DFT results

* m-hafnium oxide, Li_i, charge 0, spin 1/2, about C1 symmetry, nucleus: Hf with 7 O at 2.05 to 2.26 Å and 1 Li at 2.43 Å, with the most spin: HSE06 (remark: hardly checked against measurements for such a metal; this charge is never the stable one; the orbital term is left out, and may be large; the isotropic part lacks core polarization) ¹⁷⁷Hf A-tensor eigenvalue of smallest magnitude 3.80 MHz, hafnium-177 hyperfine interaction tensor eigenvalue with the middle absolute value -15.2 MHz, ¹⁷⁷Hf principal hyperfine coupling constant (largest in magnitude) -25.0 MHz